| Formula | Case | Theory | Remark | ²⁷Al Fermi contact coupling A_iso [MHz] | b(²⁷Al) = (A_∥ − A_iso)/2 [MHz] |
|---|---|---|---|---|---|
| aluminum nitride (AlN) | Li-for-Al substitution, charge +1, spin 3/2, about C3v symmetry, nucleus: Al with 4 N at 1.87 to 1.90 Å, 1.9 Å from the atom with the most spin, mean of 6 alike | HSE06 | the isotropic part lacks core polarization | -8.89 | 0.39 |
| alpha-aluminium oxide | complex of a C-for-Al substitution and a Zr-for-Al substitution, charge +1, spin 1/2, about C3 symmetry, nucleus: Al with 6 O at 1.84 to 1.96 Å, 2.96 Å from the atom with the most spin, mean of 3 alike | PBEsol on HSE06 geometries | this charge is never the stable one; the isotropic part lacks core polarization | 6.71 | 0.93 |